Task: estimate the LDA result for the (100) surface of Al2BN3 [Cmc21] (8.9 Å film) (remark: doubtful: it includes the strain energy of another functional's geometry).
Answer: E_surf 2.93 J/m2

Task: estimate the MACE-MPA-0 (machine-learned potential) result for the (001) face of epsilon-FeSi [P2₁3] (4.4 Å thick layer).
Answer: E_surf 2.07 J/m2

Task: estimate the PBE result for the (11-20) surface of B2NP [R3m] (4.3 Å film) (remark: doubtful: it includes the strain energy of another functional's geometry).
Answer: E_surf 0.85 J/m2

Q: What does r2SCAN give for TiHf₂NbO₈ [C2/m] (remark: doubtful: it includes the strain energy of another functional's geometry)?
A: The ΔE_f is -3.35 eV atom⁻¹.

Q: What does PBEsol+D3(BJ) give for a sheet of 2H-CdI2 [P-3m1] (1 layer)?
A: The E_vac − E_CBM is 3.67 eV.

Q: What does LDA+SOC give for the (100) surface of ThCr2Si2-type BaPd2As2 [I4/mmm] (8.9 Å film)?
A: The work function φ is 3.97 eV.

Q: What does PBEsol give for the (110) face of LiBi [P4/mmm] (18.8 Å thick layer)?
A: The average nearest-neighbor distance is 3.093 Å, the slab thickness d between the centres of the outermost atoms is 16.28 Å and the minimum interatomic distance is 3.042 Å.

Q: What does rev-vdW-DF2 give for a sheet of PbBr₂ [Cmce] (number of layers: 1)?
A: The E_vac − E_CBM is 4.41 eV.

Q: What does r2SCAN give for the (112̄0) face of Cs₂O [R3̄m] (10.6 Å thick layer) (remark: doubtful: it includes the strain energy of another functional's geometry)?
A: The E_surf is 0.21 J/m2.

Q: What does HSE06@PBE give for CaO?
A: The calculated band-gap energy is 5.61 eV.
Experimentally, it has a band gap of 6.9 eV (direct, from optical data).

Task: estimate the PBEsol result for neutral antisite Ti on the vanadium sublattice in TiVGe₄ [F222] (36-atom cell, μ_i = μ_i(pure element)).
Answer: formation enthalpy -0.93 eV

Task: estimate the r2SCAN result for a substitutional Mn impurity at the Cd site in rocksalt CdS (sublattice concentration 1/16).
Answer: a 5.448 Å, average distance from the dopant site to its 6 nearest neighbors 2.658 Å and lattice volume change on a per-atom basis -0.814 %

Q: What does PBE give for a substitutional Ga impurity at the Al site in Li₂VAlO₄ [P2/m] (sublattice concentration 1/4)?
A: The substitutional energy is 3.06 eV.

Q: What does r²SCAN+D3(BJ) give for InBr₃ [C2/m]?
A: The directional harmonic mean hole mass ⟨1/m_h*⟩⁻¹ is 1.583 m_0.

Task: estimate the PBE result for the (010) surface of Ba2CuO3 [Immm] (8.2 Å film).
Answer: IP 3.09 eV

Q: What does PET-OMat-S (machine-learned potential) give for neutral antisite Ge on the Si sublattice in ordered Si₀.₁₂₅Ge₀.₈₇₅ [P3m1] (72-atom supercell, Si-rich conditions)?
A: The formation enthalpy is -0.09 eV.

Task: estimate the LDA result for a neutral O vacancy in spinel CdGa₂O₄ [Fd3̄m] (28-atom cell, μ_i = μ_i(pure element)) (remark: doubtful: it includes the strain energy of another functional's geometry).
Answer: formation enthalpy 4.27 eV

Task: estimate the SevenNet-0 (machine-learned potential) result for the (11-20) surface of ZrTiInN [P-6m2] (8.0 Å film).
Answer: E_surf 1.42 J/m2

Task: estimate the r2SCAN result for the (100) face of epsilon-Ag₃Sn [Pmmn] (7.2 Å thick layer).
Answer: work function φ 4.46 eV

Q: What does PBEsol give for the (0001) face of hexagonal Lu₂O₃ (5.7 Å thick layer)?
A: The average nearest-neighbor distance is 2.228 Å, the slab thickness d between the centres of the outermost atoms is 4.163 Å and the minimum interatomic distance is 2.158 Å.

Q: What does PBE+rVV10L give for a substitutional Se impurity at the As site (6-fold site) in a sheet of As₂Te₃ (sublattice concentration 1/12)?
A: The calculated largest gap near E_F is 0.387 eV and the calculated ε(lowest unoccupied) − ε(highest occupied) is 0.000 eV.

Q: What does r2SCAN give for the (100) face of SnSi₂ [I4̄m2] (6.1 Å thick hydrogen-passivated film)?
A: The calculated direct gap E_g,dir is 1.180 eV.

Task: estimate the PBE0@PBE result for the (010) surface of Ge2N2O [Cmc21] (5.8 Å film).
Answer: E_vac − E_CBM 4.14 eV

Q: What does revPBE give for the (101̄0) face of hcp Pd [P6₃/mmc] (18.8 Å thick layer) (remark: doubtful: it includes the strain energy of another functional's geometry)?
A: The E_surf is 1.17 J/m2.
In the lab, Pd (fcc, Fm-3m) shows a mean surface energy of 2.1 J/m².